Simulation summary

| formula | symmetry | theory | remark | magnetic moment per atom [μ_B/atom] |
|---|---|---|---|---|
| Hf<sub>9</sub>Bi<sub>6</sub>Te<sub>16</sub> | P-3 | r2SCAN+rVV10 | - | 0.00 |
| Tl4HfS4 | P-1 | r2SCAN+rVV10 | - | 0.00 |
| In<sub>2</sub>Ni<sub>3</sub>Sb | P3m1 | r2SCAN | - | 0.00 |
| Hf<sub>2</sub>Mg<sub>2</sub>C | P-3m1 | r2SCAN | - | 0.00 |
| Zr<sub>8</sub>Cu<sub>3</sub>N<sub>12</sub> | R-3m | PBEsol | - | 0.00 |
| Zn<sub>2</sub>AsI | Pna2<sub>1</sub> | r2SCAN+rVV10 | - | 0.00 |
| Sc3Ta2Pb2B8 | P-6m2 | r2SCAN | - | 0.00 |
| WSi<sub>2</sub> | C2/m | r2SCAN | - | 0.00 |
| Ga<sub>9</sub>Au<sub>2</sub>Ca<sub>3</sub> | Immm | r2SCAN | - | 0.00 |
| Ca<sub>4</sub>N<sub>2</sub>Cl | R-3m | r2SCAN+rVV10 | - | 0.00 |
| TaThN<sub>3</sub> | Cmcm | r2SCAN | - | 0.00 |
| Sc<sub>4</sub>GeTe<sub>4</sub> | C2/m | r2SCAN+rVV10 | - | 0.00 |
| AlCuSrBaO<sub>3</sub>Te | P4/nmm | HSE06+D3 | - | 0.00 |
| BSF | P3c1 | optB86b-vdW | - | 0.00 |
| NaBaHO | F-43m | r2SCAN+rVV10 | - | 0.00 |
| GaRuSc<sub>2</sub> | Fm-3m | r2SCAN | - | 0.00 |
| Ti<sub>7</sub>C<sub>4</sub>Bi<sub>3</sub> | Immm | PBEsol | the magnetic order is undecided | 0.02 |
| Cu<sub>24</sub>As<sub>7</sub>S<sub>32</sub>At | Cm | r2SCANh | - | 0.00 |
| Ir<sub>2</sub>BaP<sub>2</sub> | P3<sub>2</sub>21 | r2SCAN+rVV10 | - | 0.00 |
| Bi<sub>15</sub>ZrBa<sub>40</sub>O<sub>16</sub> | I4/mmm | r2SCAN+rVV10 | the magnetic order is undecided | 0.00 |
| CsSc4SiO2Te2 | P4/mmm | r2SCAN | - | 0.00 |
| AlMoSi | I4mm | r2SCAN | - | 0.00 |
| UZr7B16 | P6/mmm | r2SCAN | - | 0.00 |
| TiHf<sub>8</sub>ScN<sub>12</sub> | P-1 | r2SCAN | - | 0.00 |
| Pd5Cu2Ga | Pbam | r2SCAN | - | 0.00 |
| MnK<sub>2</sub>As<sub>2</sub>O<sub>6</sub> | P2<sub>1</sub> | r2SCAN+U | - | 0.00 |
| HgCdAs4 | Pc | r2SCAN+rVV10 | - | 0.00 |
| V<sub>2</sub>Mg<sub>2</sub>C | P-3m1 | LDA | - | 0.00 |
| Hf<sub>2</sub>CdCaO<sub>6</sub> | R-3 | r2SCAN | - | 0.00 |
| Ga<sub>2</sub>Hf<sub>6</sub>Y<sub>4</sub>N<sub>5</sub> | C2/m | PBEsol | - | 0.00 |
| TeO3 | P21/m | HSE06 | - | 0.00 |
| PtTe<sub>5</sub> | P-3m1 | r2SCAN+D4 | - | 0.00 |